DFT results

LuPb2 in I4/mmm, No. 139, (1 0 0) face, 5.8 Å thick by r2SCAN meta-GGA -> E_vac − E_F 3.1 eV
RhPtGe2 in Pmn21, No. 31, (0 1 0) face, 16.6 Å thick by DFT-LDA -> E_vac − E_F 5.0 eV